When KO3Br [R3m] (+4.5% [0001]/[11-20] shear strain) is calculated with LDA, the effective mass of electrons is 0.54 m0.
We ran GGA-PBE on FeCo6Ni5 [P3m1] and found that its a is 2.497 Å, its unit-cell parameter c is 24.33 Å, its ρ is 8.887 g/cm3 and its average distance from each atom to its closest neighbor is 2.469 Å.
We ran Tersoff (force field) on ordered Si0.5Ge0.5 [Imm2] ((001) plane strained biaxially by -2%) and found that its strain energy is 10.22 meV per atom and its mean biaxial stress (tension positive) is -3.933 GPa.
We ran GGA-PBEsol on a two-dimensional structure of InS (constrained to the InSe lattice) and found that its E_vac − E_VBM is 6.13 eV.